We ran rev-vdW-DF2 on CN on Ir(111) (simulation cell of 1.03 nm² in the surface plane) and found that its work function of the adsorbate-covered surface at 9.7 per nm² is 8.55 eV, its Δq_Bader per adsorbate (mean, negative for electron gain) at 9.7 nm⁻² is -0.34 e, its work function of the adsorbate-covered surface at 10.7 per nm² is 9.11 eV, its Δq_Bader per adsorbate (mean, negative for electron gain) at 10.7 nm⁻² is -0.30 e, its work function of the adsorbate-covered surface at 11.6 per nm² is 9.23 eV and its Δq_Bader per adsorbate (mean, negative for electron gain) at 11.6 nm⁻² is -0.27 e.
We ran PBEsol on rescaled r²SCAN geometries on a free-standing [111] nanowire (d = 2.11 nm) of Mo (molybdenum) in Im-3m (61 atoms per unit cell) (remark: this method missed its lab check on elements' work functions) and found that its Φ is 4.53 eV.
When a self-supporting film (orientation (100), thickness 1.79 nm) of Cu (copper) in Fm-3m (10-layer slab) is calculated with RPBE on rescaled r²SCAN geometries (remark: this method missed its lab check on elements' work functions), the Φ is 4.31 eV.
When the Ru(0001) surface carrying 23.8 adsorbed fluorine atoms per nm², with no termination before adsorption (lateral cell area of 0.76 nm²) is calculated with RPBE//r²SCAN+rVV10 (remark: a rebuilt layer, which a real surface needn't reach; r2SCAN+rVV10 missed its lab check on level shifts), the WF is 7.32 eV and the work-function difference, modified minus unmodified surface is 2.53 eV.
When NiAl (110) surface, bare before adsorption, with 1.1 × 10¹⁴ Cl atoms/cm² adsorbed (lateral cell area of 0.92 nm²) is calculated with r²SCAN+rVV10 (remark: this method missed its lab check on level shifts), the WF is 4.82 eV and the work-function difference, modified minus unmodified surface is -0.06 eV.
When a self-supporting film (orientation (110), thickness 0.9 nm) of W (tungsten) in Im-3m (4-layer slab) is calculated with PBEsol on rescaled r²SCAN geometries (remark: this method missed its lab check on elements' work functions), the Φ is 4.92 eV.
When a self-supporting film (orientation (001), thickness 1.7 nm) of TiSi2 (titanium disilicide) in Fddd (cell axes a, b, c in order of increasing length, atomic layers: 8, adsorbate: ordered atomic F on the top side, areal density: 5.1 atoms/nm²) is calculated with r²SCAN (remark: this method missed its lab check on elements' work functions), the WF (avg. of top and bottom faces) is 4.68 eV.